Calculated properties

compound; space group; case; method; remark; energy of formation [eV]
BN (boron nitride); #187; neutral boron-site vacancy (site 1 of 2), 48-atom cell, N-rich; rev-vdW-DF2; -; 7.30
ZrSnS2Te2; #156; neutral zirconium-site vacancy, 24-atom cell, from the pure elements; PET-OMat-S (machine-learned potential); doubtful: it includes the strain energy of another functional's geometry; 4.46
L10 FePt; P4/mmm; neutral B interstitial, under +1.6% of biaxial strain in the (001) plane, 32-atom cell, Fe-rich; DFT (PBE); -; 0.59
Co2PtPdSi4; #6; neutral cobalt-site vacancy (next to 2 Co, 2 Pt and 6 Si), 32-atom cell, from the pure elements; r2SCAN meta-GGA; doubtful: it includes the strain energy of another functional's geometry; 1.96
zinc-blende indium nitride; -; neutral indium-site vacancy, 32-atom cell, N-rich; PET-OMat-S+D3(BJ) (machine-learned potential); -; 6.46
GaAlN2; Cm; neutral N vacancy (site 2 of 6), 24-atom cell, from the pure elements; SevenNet-l3i5 (machine-learned potential); -; 4.20
In2Ga2P3Sb; Cmm2; neutral Ga-on-Sb antisite, 32-atom cell, from the pure elements; DFT (PBEsol); -; 1.27
Ga3AlP4; Pmm2; neutral Ga vacancy (site 2 of 2), 32-atom cell, from the pure elements; DFT (PBE); doubtful: it includes the strain energy of another functional's geometry; 4.18
Au2P3; C2/m; neutral N interstitial, 30-atom cell, Au-rich; DFT (PBE); doubtful: it includes the strain energy of another functional's geometry; 1.97
PdNiP; #157; neutral nickel on the palladium site, 27-atom cell, from the pure elements; DFT (PBEsol); -; 0.03
Nb2WCN2; #38; neutral niobium-site vacancy (next to 2 C and 4 N), 30-atom cell, from the pure elements; MACE-MPA-0 (machine-learned potential); -; 2.61
HfZr3O8; #121; neutral oxygen-site vacancy (next to 1 Hf and 1 Zr), 24-atom cell, from the pure elements; DFT (PBEsol); -; 6.11
GeSb2Se4; R3m; neutral Ge-on-Se antisite (next to 3 Ge), 28-atom cell, from the pure elements; vdW-DF; doubtful: it includes the strain energy of another functional's geometry; 1.63
CrFeCoSi; #216; neutral cobalt-site vacancy, 32-atom cell, from the pure elements; PW91; doubtful: it includes the strain energy of another functional's geometry; 1.14
CdZnTe2; P-4m2; neutral Zn-on-Te antisite, 32-atom cell, from the pure elements; revPBE; doubtful: it includes the strain energy of another functional's geometry; 2.57
Li2Sb2Se3S; #1; neutral lithium on the sulfur site, 32-atom cell, from the pure elements; AM05; doubtful: it includes the strain energy of another functional's geometry; 1.19
Hf5CN4; I4/m; neutral N interstitial, 30-atom cell, from the pure elements; DFT (PBE); -; 2.79
rock-salt hafnium nitride; -; neutral hydrogen in an interstitial position, 32-atom cell, N-rich; TPSS; doubtful: it includes the strain energy of another functional's geometry; 1.50
InAlNSb; #160; neutral indium on the aluminum site, 28-atom cell, from the pure elements; DFT-LDA; doubtful: it includes the strain energy of another functional's geometry; 1.25
MgZn2O3; #8; neutral oxygen-site vacancy (site 4 of 6), 36-atom cell, from the pure elements; DFT (PBEsol); doubtful: it includes the strain energy of another functional's geometry; 4.44
Hg3Zn3Se3Te2S; #157; neutral mercury on the zinc site, 36-atom cell, from the pure elements; r2SCAN meta-GGA; -; 1.04
TiNbW2Al12; #139; neutral titanium on the tungsten site, 32-atom cell, from the pure elements; DFT (PBE); doubtful: it includes the strain energy of another functional's geometry; -1.24
Ge3N4; P31c; neutral Cu interstitial, 28-atom cell, N-rich; revPBE; doubtful: it includes the strain energy of another functional's geometry; 3.26
Ge2BiSb3Te8; #1; neutral copper in an interstitial position, 28-atom cell, from the pure elements; AM05; doubtful: it includes the strain energy of another functional's geometry; 0.46